Calculated properties

| formula | symmetry | system | method | volume [Å³ per atom] |
|---|---|---|---|---|
| monoclinic Co-Pt-Ni compound Co$_{2}$Pt$_{5}$Ni$_{3}$ | C2/m | +0.8% isotropic strain within the (001) plane | PET-OMat-S (machine-learned potential) | 13 |
| triclinic InGa$_{3}$SbAs$_{3}$ | P1 | - | r²SCAN | 26 |